Simulation summary

## 4H-SiC(000-1):H (one H per top C atom) following adsorption of 4.1 HF per square nanometre, 0.98 nm² cell
r2SCAN+rVV10 results
remark: a rebuilt layer, which a real surface needn't reach; on the hexagonally stacked one of this polytype's two terraces
mean Bader charge (added F bonded to 1 Si): -0.87 e
mean F-Si bond length (added F bonded to 1 Si): 1.591 Å

## tantalum(V) nitride (Ta3N5) in Cmcm, no. 63, gold on the tantalum site, on the 8f site with 6 N neighbours at a mean 2.09 Å
r2SCAN with HSE06 band edges results
remark: spin-orbit coupling matters here, and is left out; less sure for a partly filled d or f shell
transition level above valence band (0/-2): 1.31 eV
transition level below conduction band (0/-2): 0.96 eV
transition level above valence band (-2/-4): 1.50 eV
transition level below conduction band (-2/-4): 0.77 eV

## bilayer of BiTeCl (Te-Bi-Cl from the bottom) midway between AbC AbC and AbC BcA stacking, sites lettered from the bottom, anions in capitals
DFT (LDA) results
remark: not checked against measurements
energy relative to AbC AbC stacking: 25.21 meV per unit cell
interlayer spacing between the facing atomic planes: 3.007 Å
electrostatic potential step (vacuum above minus below): -1695.4 mV

## hydrogen-passivated Ge(100)-2×1 surface with one hydrogen atom on each dimer atom, etch step (*Ge)GeH3 + *Ge-H → *Ge + *Ge + GeH4(g) (GeH4 leaving, with a neighbour's H; once the site has reacted with 2 H2), 1.28 nm² cell
r2SCAN+rVV10 results
remark: may include the relief of strain in an etched pit
change in the cell's outward dipole (after the step, with any gaseous product gone, from the surface before the step): -0.04 e Å

## substitution of C6H4N3⁻ for H2O in aqueous [Ir(H2O)6]³⁺ to form [Ir(C6H5N3)(OH)(H2O)4]²⁺, ligand, in any protonation state: benzotriazole
r2SCAN-D4/SMD//B3LYP-D4 with 12 explicit outer waters results
remark: the same calculation in ωB97M-V/SMD missed its lab check; the method's mean absolute error on like measurements is 2.9 log units
log10 of the binding constant at 25 °C: 16.0

## hydroxylated wurtzite ZnO(10-10), with 3.0 terminal OH, 3.0 bridging OH and 3.0 H2O per nm², Al atom (in AlCl2; bonded to 2 Cl, and to 2 O of the surface) of the adsorbed product of the step O-H* + AlCl3 → O-AlCl2* + HCl, coverage 0.75 per nm²
HSE06 ΔSCF on r2SCAN+rVV10 geometries results
remark: its lab check passed, but had no case like this; its calibration, in a metal, may not carry over; the product may have lower forms
core-level Al 2p3/2 binding energy (from the vacuum level of the adsorbate-free surface, calibrated to one measured line): 79.24 eV

## low-density amorphous InGaZnO4 (5.24 g/cm³), Ga atom (neighbours O at 1.83, 1.89, 1.97, 1.99 and 2.02 Å; nearest metal Ga at 2.81 Å; 6.76 Å from the defect) at an O vacancy holding one H (charge 0; as H on metal; the missing O was bonded to 2 Ga and 1 Zn; nearest metals Zn at 1.8 Å, Ga at 2.0 Å, Ga at 2.8 Å, Ga at 3.7 Å and Ga at 4.0 Å)
DFT-r2SCAN results
remark: not checked against measurements; a learned potential made the glass; this method's Ga and In couplings were 30 to 70% too small in two measured radicals; the isotropic part lacks core polarization; this form is never the stable one in HSE06
isotropic ⁶⁹Ga hyperfine coupling: 61.6 MHz
principal ⁶⁹Ga hyperfine value (smallest in size): 59.3 MHz
principal ⁶⁹Ga hyperfine value (middle in size): 60.1 MHz
principal ⁶⁹Ga hyperfine value (largest in size): 65.3 MHz

## ionization of [Ni(C3H4N2)2(H2O)4]²⁺ in water to H⁺ and the conjugate base [Ni(C3H4N2)2(OH)(H2O)3]⁺, ligand, in any protonation state: imidazole
ωB97M-V/C-PCM//B3LYP-D4 with no outer waters and a literature proton hydration energy results
remark: the same calculation in ωB97M-V/SMD missed its lab check
pKa at 25 °C: 10.0

## α-aluminum oxide in R-3c, no. 167, lanthanum on the aluminum site next to zirconium on the aluminum site, charge +2, spin 1/2, about C1 symmetry
DFT-HSE06 results
net spin on all the Al atoms: -0.02 electrons
net spin on all the La atoms: 0.03 electrons
net spin on all the O atoms: 0.99 electrons
net spin on all the Zr atoms: 0.00 electrons

## gallium zinc oxide (amorphous, 5 Ga per 1 Zn), O atom (bonded to 3 Ga; 3.30 Å from the defect) at an O vacancy (charge 0; the missing O was bonded to 3 Ga and 1 Zn; nearest metals Ga at 1.4 Å, Ga at 1.8 Å, Zn at 2.6 Å, Ga at 2.8 Å and Ga at 3.5 Å)
HSE06 on r2SCAN geometries results
remark: such values missed their lab check; a learned potential made the glass; includes a lasting rearrangement of the glass
quadrupole coupling C_Q of ¹⁷O: 7.11 MHz

## a Ge dangling bond (backed by two Ge and one O) near the interface of GeO2 on Ge(001), 0.9 Å into the Ge from interface 1, total charge 0, reaction: Ge-H + HCl → Ge-Cl + H2
r2SCAN+rVV10 results
remark: one path at one site in one model; not checked against measurements
reaction energy from separated reactants to separated products: -0.14 eV

## HfF4(100) with one added HfF4 unit, reaction Hf* + 4 F* + 2 Si(CH3)3(OCH3)(g) → HfF2(OCH3)2(g) + 2 SiF(CH3)3(g) at the added Hf atom (originally bonded to 6 F), 1.52 nm² cell
ωB97M-V//r2SCAN+rVV10 results
remark: r2SCAN+rVV10 missed its lab check on which materials etch
overall reaction energy per atom removed: 1.88 eV

## a single Ni adatom at a close-packed step of V(110)
DFT-PBEsol results
remark: the adatom is metastable, as it's lower once it enters or rearranges the surface
distance to the nearest V atom (at the step's foot): 2.26 Å
Bader charge (at the step's foot): -0.76 e
magnitude of its Hirshfeld spin moment (at the step's foot): 0.00 μB

## gallium zinc oxide (amorphous, 1 Ga per 2 Zn), Zn atom (bonded to 5 O; to 4 O without the defect; 3.74 Å from the defect) at interstitial H (charge -1; as a hydroxyl; nearest metals Ga at 2.3 Å, Zn at 2.4 Å, Zn at 2.6 Å, Zn at 2.7 Å and Zn at 3.0 Å)
DFT-r2SCAN results
remark: such values missed their lab check; a learned potential made the glass; metals trap two of the electrons, and in HSE06 such forms are almost never as stable as charge +1; includes a lasting rearrangement of the glass
quadrupole coupling C_Q of ⁶⁷Zn: 13.8 MHz
field-gradient asymmetry η: 0.73

## monoclinic ZrO2 in P21/c, Cl on O's site next to a vacancy of O, charge +1, on the O site with 3 Zr at 2.05 to 2.16 Å
DFT-r2SCAN results
Bader charge of Zr (one atom 2.0 Å from the defect's centre): 2.31 e
Bader charge of O (mean over 2 atoms 2.5 Å from the defect's centre): -1.34 e
Bader charge of Zr (one atom 2.6 Å from the defect's centre): 2.31 e
Bader charge of O (one atom 2.7 Å from the defect's centre): -1.34 e
Bader charge of Zr (one atom 2.7 Å from the defect's centre): 2.59 e
Bader charge of Zr (one atom 2.8 Å from the defect's centre): 2.61 e

## amorphous-phase Al3O3N, reaction Al-N + H2 → Al-H + H-N of one molecule with one Al-N bond, at one 1.85 Å bond picked as typical, with the attacked Al bonded to 2 O and 2 N, and the leaving N to 4 Al at angles of 85°, 107° and 125° to the bond
r2SCAN on r2SCAN+rVV10 geometries results
remark: the same calculation in r2SCAN+rVV10 missed its lab check on reaction energies; a learned potential made the glass; other bonds change too; the search is unsure in glasses with a metal; the attacked bond doesn't fully break
reaction energy (from the free gas and the empty glass, negative if favourable): 2.10 eV

## bilayer of H-MoSTe (Te-Mo-S from the bottom) on H-MoSTe (S-Mo-Te from the bottom) with its upper layer shifted 5/6 of the cell's long diagonal from AbA AcA stacking, sites lettered from the bottom, anions in capitals, AbA BaB is at 1/3
r2SCAN+rVV10 results
remark: not checked against measurements
energy relative to AbA BaB stacking: 58.07 meV per unit cell
interlayer spacing between the facing atomic planes: 4.062 Å

## monolayer NbOFCl (NbOI2 type, ordered Cl/F bridges, metals paired across the chlorine bridges), in a form with no polar shift, on the polar form's lattice
DFT (LDA) results
remark: not checked against measurements; it has no polar well
energy relative to the polar form: 0.09 meV per 8-atom cell

## wet chemical oxidation of the Si-Ge bond in SiGe (cluster model SiH2(GeH3)-GeH3) by aqueous H2O2, no further explicit waters, etchant at 1 mol/L, one-step oxidation
ωB97M-V/SMD//B3LYP-D4 results
remark: this method missed its lab check; ωB97M-V's barriers for Ge and SiGe are far above those from measured etch rates
gas-phase electronic part of the Gibbs energy barrier at 25 °C: 167.7 kJ/mol
continuum solvation part of the Gibbs energy barrier at 25 °C: -49.8 kJ/mol
zero-point part of the Gibbs energy barrier at 25 °C: 5.3 kJ/mol
thermal enthalpy part of the Gibbs energy barrier at 25 °C: -0.4 kJ/mol
entropic (-TΔS) part of the Gibbs energy barrier at 25 °C: 40.8 kJ/mol

## Ru(p-cymene)(1,3-cyclohexadiene)* → Ru(cyclo[C(C(CH3)2)CHCHC(CH3)CHCH])(1,3-cyclohexadiene)* + H* on the Ru(0001) surface bearing 5.7 CO per nm², 1.59 nm² cell, chd: 1,3-cyclohexadiene, cymene: p-cymene
RPBE//rev-vdW-DF2 results
remark: the reactant is unbound in this method, so this means little
activation barrier from the adsorbed reactant: 0.99 eV

## gaseous MgH(OiPr), name: hydrido(isopropoxo)magnesium
binary-encounter-Bethe (BEB) theory on G0W0 levels//ωB97X-D3(BJ) results
remark: not checked against measurements
total electron-impact ionization cross section at 70 eV: 14.2 Å²
total electron-impact ionization cross section at 100 eV: 13.6 Å²
total electron-impact ionization cross section at 200 eV: 10.7 Å²
total electron-impact ionization cross section at 500 eV: 6.20 Å²
total electron-impact ionization cross section at 1000 eV: 3.74 Å²

## MoBr4(g) + 10/3 SiH3N(CH3)2(g) → MoSi2(s) + 4/3 SiHBr3(g) + 10/3 CH3NCH2(g) + 6 H2(g)
ωB97M-V with measured sublimation enthalpies and rev-vdW-DF2's formation energy of the solid results
remark: this method missed its lab check
reaction enthalpy at 298 K: -0.31 eV

## aminated m-HfO2(001) surface with bridging NH2 and bridging OH coverages of 3.8 and 3.8 nm⁻², respectively, O atom (in CHO2; bonded to C, and to 2 Hf of the surface) of reacted HCOOH (split into CHO2 (on Hf) and H (on N)), coverage 0.95 per nm²
r2SCAN+rVV10 results
remark: the surface is metastable, as it has a lower form; other products may be lower
bond length O-C: 1.29 Å
shortest bond length O-Hf (to the surface): 2.36 Å
longest bond length O-Hf (to the surface): 2.37 Å
height above the adsorbate-free surface's top heavy atom: 0.0 Å

## cubic indium(III) arsenide in F-43m, no. 216, magnesium at an interstitial site, charge +2, no free-carrier scattering, 1e20 defects/cm³
HSE06 (partly with r2SCAN force constants) + T-matrix and Boltzmann transport results
remark: the same calculation in r2SCAN missed its lab check on dopants that give free carriers; the defect's scattering is probably a little low
mean phonon-defect scattering rate (0.5 THz): 0.030 ns⁻¹
mean phonon-defect scattering rate (1 THz): 1.2 ns⁻¹
mean phonon-defect scattering rate (1.5 THz): 31 ns⁻¹
mean phonon-defect scattering rate (2 THz): 76 ns⁻¹